Calculated properties

* 2H-molybdenum disulfide in P6₃/mmc, F(S): HSE (remark: a charge may not be stable; this method missed its lab check) acceptor level (0/-) above Ev 1.37 eV, acceptor level (0/-) below Ec 0.08 eV
* beta-silicon nitride, V(Si)-Ge(Si) associate, global-minimum configuration found for each charge state: r²SCAN (remark: not checked against measurements) double acceptor level (-/2-) above Ev 1.09 eV, pressure coefficient of the (-1/-2) transition level relative to the valence band maximum 2 meV/GPa, pressure coefficient of EC − ε(-1/-2) 13 meV/GPa
* an extra Cu atom in amorphous TeO2, mean over cells' lowest sites: DD-PBE0 on r2SCAN geometries (remark: not checked against measurements; a learned potential made the glass) double donor level (2+/+) above Ev 2.05 eV, transition level (+/-) above Ev 2.61 eV
* Si on Ga's site in free-standing monolayer GaSe: HSE (remark: such values missed their lab check) transition level (+/-) above Ev 2.15 eV, transition level (+/-) below Ec 0.70 eV, charge-state transition energy E(+1/-1) on the absolute vacuum scale -4.16 eV
* sapphire (alumina), V(O), total spin moment of 0 μB in the 0 charge state and 1 μB in the -1 charge state: HISS (remark: one charge is never the lowest (negative U); this method missed its lab check) acceptor level (0/-) above Ev 8.68 eV, acceptor level (0/-) below Ec 0.76 eV
* rutile germanium dioxide in P4₂/mnm, B(Ge): r2SCAN with HSE06 band edges (remark: the host's gap may be too narrow; the carriers probably lie mostly on the host's atoms; this method missed its lab check) triple donor level (3+/2+) above Ev 0.35 eV, triple donor level (3+/2+) below Ec 3.40 eV
* monoclinic HZO (HfZrO₄) in Pc, W(Hf), total spin moment of 0 μB in the +2 charge state and 1 μB in the +1 charge state: HISS (remark: this method missed its lab check) double donor level (2+/+) above Ev 3.41 eV, double donor level (2+/+) below Ec 3.09 eV
* 2H-molybdenum diselenide, Ge(Mo): G0W0@r2SCAN + r2SCAN+rVV10 relaxation energies (remark: not converged with the cell's size; not checked against measurements) double acceptor level (-/2-) above Ev 0.93 eV
* zinc-blende gallium phosphide, Hᵢ-V(P) associate, global-minimum configuration found for each charge state: HSE (remark: not checked against measurements) acceptor level (0/-) above Ev 1.63 eV, pressure coefficient of the (0/-1) transition level relative to the valence band maximum 9 meV/GPa, pressure coefficient of EC − ε(0/-1) -29 meV/GPa
* B3 aluminum antimonide, Znᵢ: DD-RSH-CAM (remark: a charge may not be stable; a lower state may be missing; spin-orbit coupling matters here, and is left out; this method missed its lab check) double donor level (2+/+) above Ev 0.15 eV, double donor level (2+/+) below Ec 1.64 eV
* one N atom replacing one O atom in a-Ga₂O₃, in place of an O atom that had three Ga nearest neighbors at 1.81, 1.89 and 1.90 Å: r²SCAN (remark: a learned potential made the glass; not checked against measurements, and a related check on crystals missed; one site in one model) transition level (+/-) above Ev 1.36 eV
* interstitial Zn atom in organosilicate glass (SiCOH) with 25% CH₂ bridges, energetically preferred site of each cell, arithmetic mean over cells: HSE06 on r2SCAN geometries (remark: not checked against measurements; the glass is a bond-switching model) double donor level (2+/+) above Ev 1.99 eV, donor level (+/0) above Ev 2.01 eV
* c-boron nitride, Mgᵢ: HSE (remark: a lower state may be missing; the host's gap may be too narrow; this method missed its lab check) double donor level (2+/+) above Ev 3.58 eV, double donor level (2+/+) below Ec 2.21 eV, donor level (+/0) above Ev 4.25 eV, donor level (+/0) below Ec 1.54 eV
* orthorhombic disilicon dinitride oxide (Si₂ON₂) in Cmc2₁, Cd(Si): HSE (remark: the host's gap may be too narrow) acceptor level (0/-) above Ev 1.28 eV, acceptor level (0/-) below Ec 5.32 eV, double acceptor level (-/2-) above Ev 1.94 eV, double acceptor level (-/2-) below Ec 4.65 eV, transition level (2-/4-) above Ev 6.09 eV, transition level (2-/4-) below Ec 0.51 eV
* InSe (monolayer, freestanding) with O₂ in place of one selenium atom: r2SCAN+rVV10 (remark: such values missed their lab check) transition level (0/2-) above Ev 2.27 eV, transition level (0/2-) below Ec -0.20 eV, charge-state transition energy E(0/-2) on the absolute vacuum scale -4.00 eV
* diamond cubic silicon in Fd3̄m, Re(Si), global-minimum configuration found for each charge state: r²SCAN (remark: one charge would lose its carrier to a band) donor level (+/0) above Ev -0.15 eV, pressure coefficient of the (+1/0) transition level relative to the valence band maximum -10 meV/GPa, pressure coefficient of EC − ε(+1/0) -8 meV/GPa; vs experiment: Si (Fd-3m): defect level below the conduction band 0.35 eV (single crystal, for Re, donor, DLTS)